Computed values

Within r²SCAN+rVV10, SiH3(NiPr2) adsorbed on the bare (111) facet of Cu (molecularly adsorbed at 1.14 per nm²) (remark: at best metastable, as a reacted form is lower in r2SCAN+rVV10) is found to have a deformation energy of the surface of 0.06 eV, a deformation energy of the adsorbate of 1.29 eV, an interaction energy of the deformed adsorbate and surface of -2.54 eV and a nonlocal dispersion term of the adsorption energy of -0.71 eV.
the gas-phase dissociative ionization e⁻ + SnF4(NMe3) → SnF4⁺ + NMe3 + 2 e⁻ was studied in PBE0-D3(BJ)//ωB97X-D3(BJ) (remark: not checked against measurements), where its thermochemical threshold energy at 0 K equals 15.25 eV.